Calculated properties

orthorhombic CuBSeS in I212121, conduction electrons; HSE06 + SOC; absolute Seebeck coefficient S(T = 900 K) at doping level N = 1e+18 cm⁻³: -614 μV K⁻¹; absolute Seebeck coefficient S(T = 900 K) at doping level N = 1e+19 cm⁻³: -417 μV K⁻¹; absolute Seebeck coefficient S(T = 900 K) at doping level N = 1e+20 cm⁻³: -228 μV K⁻¹; absolute Seebeck coefficient S(T = 900 K) at doping level N = 1e+21 cm⁻³: -84 μV K⁻¹
rhombohedral RbNdTe2 in R-3m; r2SCAN + SOC; intrinsic Saa(900 K): -49 μV K⁻¹; thermoelectric power of the undoped crystal parallel to the c axis at 900 K: -537 μV K⁻¹
tetragonal Hf2TiNi4Sb4 in I-42m; r2SCAN + SOC (remark: The undoped crystal's own electrons and holes change the coefficient by 10 μV/K or more up to 10¹⁸ per cm³ at 600 K and up to 10¹⁹ at 900 K, and the second set's often at heavier doping and lower temperature too. Those values hang on the gap, and on giving electrons and holes the same relaxation time. HSE06 gives these bands a gap of 0.73 eV); intrinsic Saa(300 K): 681 μV K⁻¹; intrinsic Saa(600 K): 231 μV K⁻¹; intrinsic Saa(900 K): 67 μV K⁻¹; thermoelectric power of the undoped crystal parallel to the c axis at 300 K: -1274 μV K⁻¹; thermoelectric power of the undoped crystal parallel to the c axis at 600 K: -558 μV K⁻¹; thermoelectric power of the undoped crystal parallel to the c axis at 900 K: -304 μV K⁻¹
orthorhombic LaTaO4 in Pbca, O 1s photoelectron line, reference: IrO2, in space group 136; r2SCAN; binding energy EB (E_VBM = 0): 527.85 eV; core-level shift: -2.15 eV; ΔBE (initial-state contribution): -3.54 eV; relaxation contribution to the binding energy shift: 1.39 eV